crystal; case; method; remark; result
slab model of the monoclinic ZrO2 (100) surface (P21/c, free-standing, 6 cation layers); p(2×1) cell, clean slab; HSE06 on r2SCAN+rVV10 geometries; "this method missed its lab check; the k-mesh can miss a band edge"; average bulk-referenced IP of the two surfaces 8.52 eV
a free-standing (011) film of 8 cation layers cut from monoclinic (P21/c) HfO2; with 1 HF taken up on each face per 37 Å² cell; one-shot HSE06 on r2SCAN+rVV10 orbitals and geometries; "not checked against measurements; sensitive to the arrangement of H; the k-mesh can miss a band edge"; "ionization energy averaged over both surfaces 8.40 eV; electron affinity referenced to the mean vacuum level of the two surfaces 2.48 eV; theoretical E_g (counting any surface states) 5.91 eV"